Simulation summary

We ran r2SCAN+rVV10 on a lone Cu adatom on the Ta-alloyed Ru(0001) surface, with Ta in 25% of top-layer sites (remark: not checked against measurements; the added element's arrangement is assumed) and found that its minimum activation energy for surface diffusion by hopping is 0.344 eV.
We ran HSE06+rVV10 on r2SCAN+rVV10 geometries on Zr adatom on suspended single-layer 1H-MoS2 with a single Nb_Mo substitution (landing site, 81 atoms in the sheet supercell) and found that its highest occupied molecular orbital (HOMO) energy with respect to the vacuum on the atom's side of the sheet is -4.11 eV and its LUMO level, with the atom-side vacuum level as zero is -3.69 eV.
When the initial uptake of pentakis(dimethylamido)tantalum after the inhibitor (dimethylamino)trimethylsilane (100 Pa; a full layer wherever it stays) on bare Cu(111) versus methylated amorphous SiO2 (a model of SiOCH), with 2.8 Si-CH3 and 1.4 OH per nm² (precursor at 10 Pa) is calculated with transition-state theory on optB88-vdW//r2SCAN+rVV10 (no better than guessing on published processes) (remark: r2SCAN+rVV10 missed its lab check on sticking probabilities; first steps on ideal surfaces, not a film's selectivity; one patch of a glass that a learned potential made; the slab may have a lower form; this approach missed its lab check on selectivity; uptake on Cu(111) may be too high), the lg of the substrate-to-substrate uptake rate ratio, Cu(111) divided by SiOCH, T = 150 °C is 3.8, the lg of the substrate-to-substrate uptake rate ratio, Cu(111) divided by SiOCH, T = 250 °C is 4.1 and the lg of the substrate-to-substrate uptake rate ratio, Cu(111) divided by SiOCH, T = 350 °C is 4.0.
We ran LAK on r2SCAN geometries on an In atom (bonded to 5 O at 2.05 to 2.32 Å) in InGaZnO4 (amorphous, quench rate = 270 K/ps) (sample 6, generated by quenching, no defect introduced) (remark: such values missed their lab check, which had only other elements; a learned potential made the glass) and found that its ¹¹⁵In quadrupole coupling C_Q (eQV_zz/h) is -251 MHz.
When the reaction Cl* + H* → HCl(g) (recombinative desorption) at the two atoms of one dimer (Si-Cl and Si-H) on otherwise clean Si(001)-2×1 with one C atom at the nearest like top-layer site not bonded to the site (surface supercell of 2.36 nm²) is calculated with HSE06-D3(BJ)//r2SCAN+rVV10 (remark: not checked against measurements), the ΔE_rxn (separated products) is 2.86 eV.
When polar orthorhombic HfO2 (space group 29) with cation-site Al at 12.5% and compensating O vacancies on 3.12% of the O sublattice ((001) film, ε_xx = ε_yy = -2%, single SQS cell (Hf28Al4O62)) is calculated with r2SCAN (remark: not checked against measurements; a more distorted form of the stress-free polar phase is lower), the mean static dielectric constant at fixed strain is 22.0, the static dielectric constant normal to the film at fixed strain is 26.0, the average high-frequency dielectric constant ε_∞ is 4.50, the clamped static relative permittivity along a (long axis) is 17.8, the low-frequency dielectric constant along [010], clamped cell is 22.2 and the ε_cc(0) at fixed strain, c being the polar axis is 26.0.
When the reaction Al* + 3 F* + Sn(acac)2(g) → Al vacancy + AlF2(acac)(g) + SnF(acac)(g) at a top Al atom (originally bonded to 2 O and 2 F) on amorphous Al2O3 with 7.2 F per nm² (1.11 nm² cell) is calculated with ωB97M-V//r2SCAN+rVV10 (remark: r2SCAN+rVV10 missed its lab check on which materials etch; one patch of a glass that a learned potential made; the surface is metastable, as it has a lower form), the net reaction energy per atom removed is 1.80 eV.
When Li5Ni3N3 (P-62m) (averaged over orientations, single crystal with fully diffuse surfaces) is calculated with RPBE + a Boltzmann size-effect model (remark: not checked against measurements; its bulk resistivity comes from a calculation that missed its lab check), the resistivity at 295 K for a film thickness of 5 nm is 305 μΩ-cm, the resistivity at 295 K for a film thickness of 10 nm is 169 μΩ-cm, the resistivity at 295 K for a film thickness of 20 nm is 99.9 μΩ-cm and the resistivity at 295 K for a film thickness of 50 nm is 59.0 μΩ-cm.
When a single gas-phase pair of neutral He and Tc atoms (lowest-energy state found, classical scattering from the repulsive branch, as a function of c.m. collision energy) is calculated with scalar-relativistic MP2 (remark: not checked against measurements), the transport cross section at 100 eV is 1.55 Å², the transport cross section at 300 eV is 0.801 Å², the transport cross section at 1000 eV is 0.328 Å² and the transport cross section at 3000 eV is 0.115 Å².
When the aqueous cleavage of the Si-N bond of Si(NH2)-NH at a corner of the cage Si4(NH)6, whose other corners bear H (a cluster model of silicon nitride) by HF2⁻ (3 further explicit waters, etchant at 1 mol/L, associative path) is calculated with ωB97M-V/C-PCM//B3LYP-D4 (remark: this method missed its lab check; in ωB97M-V/SMD it lies below a neighboring minimum, so is no barrier from that side), the ΔG of TS2 vs. separated reactants (Si–N cleavage, 25 °C) is -5.1 kJ mol⁻¹.
We ran r2SCAN-D4//ωB97X-D3(BJ) on bond scission in a free InCl(NH2) molecule to form InCl and NH2 (remark: not checked against measurements) and found that its bond dissociation energy at 0 K is 0.97 eV.
When dissociative ionization of gaseous Mg(OH)2 by electron impact to give Mg(OH) + OH⁺ + 2 e⁻ is calculated with CCSD(T)//ωB97X-D3(BJ) (remark: not checked against measurements), the thermodynamic threshold (T = 0 K) is 17.66 eV.
We ran PBEsol on the step along [1-11] on the (110) surface of MoSi2 (C11b structure, unreconstructed, one layer high, from the vicinal (3 2 -1) surface with terraces 9.8 Å wide, third lowest-energy edge termination in PBEsol at midway chemical potentials, whose least coordinated atom is Mo with 5 neighbours, with 1 fewer Si atom per period than the crystal and its terraces would have, for the Si atom with 9 neighbours within 3.13 Å) and found that its displacement Δz from the ideal bulk site along the outward normal of the vicinal surface is 0.08 angstrom and its mean bond-length relaxation (d − d_bulk)/d_bulk is 0.1 %.
We ran r2SCAN on r2SCAN+rVV10 geometries on an unsupported 6-cation-layer HfO2 (101) slab cleaved from the tetragonal P42/nmc phase (orientation given for a 3.6 × 3.6 × 5.2 Å bulk cell, uncapped, lutetium doping in the outermost cation plane, 2 Lu in place of Hf with 1 oxygen vacancy per 45 Å² cell) (remark: not checked against measurements; the doped film is only metastable) and found that its solution energy (taking up bixbyite Lu2O3 and giving off monoclinic HfO2) is -0.533 eV per Lu and its ΔE_vac(doped) − ΔE_vac(undoped) with ΔE_vac taken as dopant-side face minus far face is 0.08 eV.
We ran PBE0-D3(BJ) on the gas-phase reaction Ti(C5Me5)(OEt)3 → Ti(C5Me5)(OEt)2 + OEt (remark: not checked against measurements) and found that its bond dissociation enthalpy (BDE) at 298 K is 340.1 kJ mol⁻¹ and its entropy of reaction, ΔS_rxn (T = 298 K, P = 1 bar) is 207 J/(mol K).
We ran r2SCAN-D4//rev-vdW-DF2 on solid Zr(C5H4tBu)2Cl2 (molecular crystal, space group P21, 2 formula units per primitive cell, hypothetical packing copied from the Ti analogue) (remark: the same calculation in rev-vdW-DF2 missed its lab check on differences between like compounds) and found that its static sublimation energy without vibrational contributions is 120.8 kJ mol⁻¹, its subl. enthalpy (298 K, ΔE_static − 2RT approximation) is 115.9 kJ mol⁻¹ and its D4 dispersion correction to the static sublimation energy is 73.9 kJ mol⁻¹.
We ran r2SCAN on a Ga atom (bonded to 4 O; 3.73 Å from the defect) at an O vacancy holding two H (charge +2; as one H on metal and a hydroxyl; the missing O was bonded to 4 Zn; nearest metals Zn at 2.0 Å, Zn at 2.3 Å, Zn at 2.3 Å, Zn at 2.3 Å and Zn at 3.5 Å) in amorphous 1:1:4 indium-gallium-zinc oxide (remark: not checked against measurements; a learned potential made the glass; without the cell's charged background, about 0.2 eV higher per unit of positive charge; with the core hole its sign may differ) and found that its Ga 1s binding energy shift in the initial-state approximation, relative to the Ga mean in the pristine film is -0.29 eV and its Ga 1s binding energy shift in the initial-state approximation, relative to the same atom without the defect is 0.03 eV.
We ran r2SCAN+rVV10 on the reaction O-H* + Hf(MeCp)2Me(OMe) → O-Hf(MeCp)2(OMe)* + CH4 (Hf(MeCp)2Me(OMe) = methoxo(methyl)bis(methylcyclopentadienyl)hafnium) at a full inhibitor layer of (dimethylamino)trimethylsilane (bound by SiMe3(NMe2) + H* → SiC3H9* + C2H7N; 2.8 per nm²) on amorphous SiO2 with 4.1×10¹⁴ OH/cm² (supercell area of 1.45 nm²) (remark: not checked against measurements; a structure isn't fully relaxed; from a constrained structure, not a true saddle; one patch of a glass that a learned potential made; the slab has a lower form) and found that its transition-state energy relative to the separated reactants is 2.79 eV, its activation energy E_a referenced to the adsorbed state is 3.49 eV and its ΔE_TS, inhibited minus uninhibited surface, each at its best site is 3.52 eV.
We ran rev-vdW-DF2 on W in place of one Al atom 4.9 Å below the Al/Sc-terminated Al3Sc(111) surface and found that its z(W) − z(top atoms of clean surface) is -4.92 angstrom, its Δr(W) relative to the lattice site is 0.01 angstrom, its minimum W–Al interatomic distance is 2.80 angstrom, its minimum W–Sc interatomic distance is 2.87 angstrom, its Bader charge on W is -1.75 e and its greatest distance moved by a host atom is 0.12 angstrom.
We ran DLPNO-CCSD(T)/CBS//B3LYP-D4 plus ωB97M-V/SMD solvation with no outer waters and a literature proton hydration energy on the formation of the [Ge(OH)3]⁻ anion by H⁺ release from aqueous [Ge(OH)2(H2O)] (remark: the same calculation in ωB97M-V/SMD missed its lab check; the method's mean absolute error on like measurements is 4.4 log units) and found that its −log₁₀ K_a (T = 25 °C) is 7.8.
We ran r2SCAN on wurtzite GaN with 50% Sc on the cation sublattice ((0001) film, biaxial strain ε = +3%, one Ga24Sc24N48 quasirandom cell, lowest-lying unconstrained +P to −P path found, 48 f.u.) (remark: not checked against measurements) and found that its ferroelectric switching barrier is 35.2 meV per formula unit.
We ran rev-vdW-DF2//r2SCAN+rVV10 on the reaction toluidine → C7H8N* + H* (by N-H scission, opening one of the surface's Si-N bonds; toluidine = p-toluidine) on amorphous Si3N4 with 4.3 NH2 and 4.3 NH per nm² (1.16 nm² cell) (remark: r2SCAN+rVV10 missed its lab check on barriers; its edge-sharing tetrahedra may be unusually reactive; one patch of a glass that a learned potential made; the slab has a lower form) and found that its activation energy E_a referenced to the adsorbed state is 1.48 eV and its transition-state energy relative to the separated reactants is 0.65 eV.
When HN(CH3)2 adsorbed on (10-11)-oriented ε-TaN terminated by nitrogen atoms is calculated with r2SCAN+rVV10//rev-vdW-DF2 (remark: the same calculation in rev-vdW-DF2 missed its lab check), the ΔE_ads (negative for stable adsorption) is -2.09 eV and the reaction energy to form it from the gases CH4, NH3 and H2 is 0.02 eV.
We ran transition-state theory on optB88-vdW//r2SCAN+rVV10 on the reaction Hf(NEtMe)4 → HfC12H32N4(H)* (in which the surface's O-H bond parts, with what it took from the surface in brackets; Hf(NEtMe)4 = tetrakis(ethylmethylamido)hafnium) at a full inhibitor layer of (dimethylamino)trimethylsilane (bound by SiMe3(NMe2) + H* → SiC3H9* + C2H7N; 2.5 per nm²), less one molecule per cell, on amorphous HfO2 with 6.7×10¹⁴ OH/cm² (10 Pa gas pressure, 1.19 nm² cell) (remark: not checked against measurements; crowded by its periodic images; one patch of a glass that a learned potential made; with estimated vibrations) and found that its log10 of the first-order rate constant for reaction of the adsorbed species, in s⁻¹, at 250 °C is 2.5.
We ran HSE06 on oxygen interstitial near the heterointerface of an amorphous HfO2 film on amorphous In3GaZn2O8 (inside the amorphous HfO2 film, 5.9 Å off interface 1, +2 state bonded to 2 hafnium and 1 oxygen, -2 state bonded to 3 hafnium) (remark: one site in one model; the glass itself may hold the carrier; includes a wider rearrangement of the stack; the defect moves or rebonds away from this site; not converged with the cell's size; this method missed its lab check; includes rebonding) and found that its ΔQ (0/-2) is 19.1 amu^½ Å.
We ran PBE0-D3(BJ) on the gas-phase reaction Mo(OEt)4 → Mo(OEt)3 + OEt and found that its r(Mo-O), leaving ligand, reactant geometry is 1.939 angstrom, its total Mayer-Wiberg bond order to the leaving ligand is 0.84, its relaxed force constant of the bond that breaks is 318 N/m, its net Bader charge on the leaving group in the reactant is -0.57 e and its D_e to unrelaxed fragments is 340 kJ mol⁻¹.
When *NH3 + *I → *NH2 + *HI on Mo(110) is calculated with rev-vdW-DF2 (remark: not checked against measurements), the ΔE_rxn (species adsorbed separately) is 1.61 eV.
We ran rev-vdW-DF2 on surface-bound CH3 on the mixed Co/Si-terminated (110) plane of CoSi2 (A = 1.21 nm²) (remark: a forced packing, past saturation) and found that its work function at a coverage of 13.2 per nm² is 3.93 eV and its average Bader charge per adsorbate at a coverage of 13.2 nm⁻² is -0.56 e.
When gaseous IrClBr3 (name: tribromochloroiridium) is calculated with ωB97X-D3(BJ) (remark: a ground state's spin is unsure), the max. bond angle Br-Ir-Cl is 145 degrees.
When the etch step (*Si)GeCl3 → *SiCl + GeCl2(g) (GeCl2 leaving; once the site has reacted with 2 HCl) on Cl-terminated Si0.5Ge0.5(100)-(2×1) with one Cl per dimer atom (site: Ge, initial bonds (Å): Cl 2.15, Cl 2.16, Cl 2.16, Si 2.45, bonds broken: 2.16 and 2.45 Å, cell area: 1.22 nm²) is calculated with r2SCAN+rVV10 (remark: includes the strain of a crowded layer; its k-points omit Γ, so the gap may be too wide; one random arrangement of the alloy), the position of the slab's highest filled level prior to reaction, with the vacuum level set to zero is -6.36 eV and the lowest unoccupied level of the slab relative to the vacuum level before reaction is -4.73 eV.
When the electron-attachment-induced cleavage of vapor-phase CrOCl3 into neutral CrOCl2 and the atomic chlorine anion is calculated with r2SCAN-D4//ωB97X-D3(BJ) (remark: not checked against measurements), the thermodynamic threshold (T = 0 K) is -0.84 eV.
When the 180° domain wall on the (11-20) plane in wurtzite ZnS (armchair-type inversion domain boundary, (0001) biaxial strain +2%) is calculated with r2SCAN+rVV10 (remark: not checked against measurements; small changes of the gap are unreliable), the calculated bandgap (of a single domain, on the supercell's k-mesh) is 2.7 eV, the calculated bandgap (with the walls, on the supercell's k-mesh) is 2.7 eV, the ΔE_VBM relative to a single domain is 0.03 eV and the CBO relative to a single domain is 0.02 eV.